| Compound | Space group | Case | Method | Remark | Result |
|---|---|---|---|---|---|
| amorphous SiO₂ with 4.1 OH/nm² | - | tetrakis(dimethylamido)hafnium adsorbed on a full inhibitor layer of butyl(dimethylamino)dimethylsilane (bound by SiMe2(nBu)(NMe2) + H* → SiC6H15* + C2H7N; 2.1 per nm²), supercell area 1.45 nm², p_gas = 10 Pa | transition-state theory on optB88-vdW//r2SCAN+rVV10 | not checked against measurements; one patch of a glass that a learned potential made; the slab has a lower form; with estimated vibrations | log10 of the equilibrium fractional coverage by the intact molecule, ignoring reactions (250 °C) -4.8 |
| isolated Na⁰–Ir⁰ atom pair | - | lowest electronic state found, classical scattering, repulsive part of the potential, vs. center-of-mass energy | scalar-relativistic CCSD(T) | not checked against measurements | momentum-transfer cross section (at 100 eV) 3.62 Å²; momentum-transfer cross section (at 300 eV) 2.21 Å²; momentum-transfer cross section (at 1000 eV) 1.13 Å² |
| the gas-phase reaction InMe2(dmp) + H2O → InMe2(OH) + NMe2Pr | - | dmp: 3-dimethylaminopropyl | CCSD(T)//PBE0-D3(BJ) | not checked against measurements; the barrier from the reactants' complex may be much higher | activation enthalpy at 298 K (one step, from separated reactants) 79.5 kJ/mol |
| the gas-phase dissociative electron attachment e⁻ + SiCl2I2 → SiCl2I⁻ + I | - | - | CCSD(T)//ωB97X-D3(BJ) | not checked against measurements | thermochemical threshold energy at 0 K -0.11 eV |
| gas-phase reaction TaCl5(PH3) → TaCl5 + PH3 | - | - | ωB97M-V//PBE0-D3(BJ) | not checked against measurements | bond dissociation enthalpy at 298 K 59.6 kJ/mol; Gibbs energy of reaction at 298 K and 1 bar 16 kJ/mol; Gibbs energy of reaction at 500 K and 1 bar -14 kJ/mol; Gibbs energy of reaction at 700 K and 1 bar -44 kJ/mol |
| CH₃NCH/Co(0001) | - | - | optB88-vdW//rev-vdW-DF2 | the same calculation in rev-vdW-DF2 missed its lab check | formation energy (against CH4(g), NH3(g) and H2(g)) 1.77 eV |
| TaN | Fm3̄m, No. 225 | random substitution of tantalum by aluminum, Ta-site fraction 6%, overall site fraction 2.9/100 | PBEsol | the perfect host distorts too | density 14.9 g/cm³; volume change from the perfect crystal with as many sites (uncertain by 0.5 points or more) -0.9 % |
| amorphous indium-zinc oxide (1:2 In:Zn) | - | O atom (bonded to 3 In and 1 Zn; 3.10 Å from the defect) at an O vacancy holding one H (charge -1; as H on metal; the missing O was bonded to 4 In; nearest metals In at 1.9 Å, In at 2.2 Å, In at 2.3 Å, In at 2.7 Å and Zn at 2.9 Å) | r2SCAN | not checked against measurements; a learned potential made the glass; it may ionize in a larger cell; metals trap two of the electrons, and in HSE06 such forms are almost never as stable as charge +1; without the cell's charged background, about 0.2 eV higher per unit of positive charge; with the core hole its sign may differ | initial-state O 1s binding-energy shift (relative to its element's mean in the defect-free film) -0.23 eV; initial-state O 1s binding-energy shift (relative to the same atom without the defect) -0.08 eV |
| alpha-Al₂O₃ | R3̄c, No. 167 | Mg_Al, net charge -1 e | r2SCAN | - | on-site force constant of Mg (softest direction) 14.5 eV/Å²; on-site force constant of Mg (intermediate direction) 18.2 eV/Å²; on-site force constant of Mg (stiffest direction) 18.2 eV/Å² |
| gas-phase reaction Mo(OtBu)6 + H2O → Mo(OH)(OtBu)5 + tBuOH | - | - | PBE0-D3(BJ) | - | magnitude of the transition state's imaginary frequency 160 cm-1; O-H distance in the transition state (breaking bond) 1.047 Å; Mo-O distance in the transition state (breaking bond) 2.238 Å; O-H distance in the transition state (forming bond) 1.360 Å; Mo-O distance in the transition state (forming bond) 2.476 Å |
| SiBr₃N(CH₃)₂* → N(CH₃)₂* + SiBr₃* on TiSi(210) (Si-term., b < c < a) | - | - | RPBE//rev-vdW-DF2 | not checked against measurements | reaction energy (each species adsorbed separately) -0.76 eV |
| isolated Na⁰–Ta⁰ atom pair | - | lowest state found, φ defined by V(r) = (Z_1Z_2e²/4πε_0r)φ(r) | scalar-relativistic r2SCAN | not checked against measurements; lacks spin-orbit coupling, which matters here | screening function (1.5 Å apart) 0.00156; screening function (1.6 Å apart) 0.00114; screening function (1.8 Å apart) 0.000625; screening function (2 Å apart) 0.000339; screening function (2.2 Å apart) 0.000119; screening function (2.4 Å apart) -2.56e-05 |
| Cs₇O | P6̄m2, No. 187 | at the r2SCAN equilibrium geometry | r2SCAN | - | ballistic conductance per area (across the (0001) plane) 0.0987 ×10¹⁵ S/m²; ballistic conductance per area (across the (10-10) plane) 0.105 ×10¹⁵ S/m²; ballistic conductance per area (across the (11-20) plane) 0.108 ×10¹⁵ S/m²; ballistic conductance per area (across the (10-11) plane) 0.111 ×10¹⁵ S/m² |
| zinc-blende GaAs | F4̄3m, No. 216 | Ga_As, charge +1, spin 3/2, about Td symmetry, nucleus: Ga with 4 Ga at 2.56 to 2.59 Å, part of the defect and with the most spin | HSE06 | the ground state is unsure; the isotropic part lacks core polarization | principal ⁶⁹Ga hyperfine value (smallest in size) -119 MHz; principal ⁶⁹Ga hyperfine value (middle in size) -119 MHz; principal ⁶⁹Ga hyperfine value (largest in size) -119 MHz |
| H-transfer step from adsorbed CH₃N(C)CH₃ to the W(110) surface, CH₃N(C)CH₃* → CH₃N(C)CH₂* + H* | - | - | optB88-vdW//rev-vdW-DF2 | the same calculation in rev-vdW-DF2 missed its lab check | activation barrier from the adsorbed reactant 0.77 eV |
| isolated As⁰–Rh⁰ atom pair | - | lowest electronic state found, relative to the separated-atom limit | scalar-relativistic Hartree-Fock | not checked against measurements | interaction energy (0.7 Å apart) 688.3 eV; interaction energy (0.8 Å apart) 424.6 eV; interaction energy (0.9 Å apart) 268.4 eV; interaction energy (1 Å apart) 170.6 eV; interaction energy (1.1 Å apart) 107.1 eV; interaction energy (1.2 Å apart) 66.92 eV |